According to DFT (PBEsol), the (010) surface of Al₃Cu₂ (space group C2/m) (8.7 Å film) has a specific surface energy of 1.23 J/m^2. According to DFT (PBEsol), the (100) surface of PbHf₂Si (space group Pmn2₁) (4.0 Å film) (remark: doubtful: it includes the strain energy of another functional's geometry) has a specific surface energy of 1.34 J/m^2. According to PET-OMAD-S+D3(BJ) (machine-learned potential), the (0001) surface of In₂S₃ (indium(III) sulfide) (space group R-3c) (5.9 Å film) has a specific surface energy of 0.60 J/m^2. According to DFT (PBEsol), the (111) surface of fluorite-type cobalt disilicide (6.2 Å film) has a specific surface energy of 1.67 J/m^2.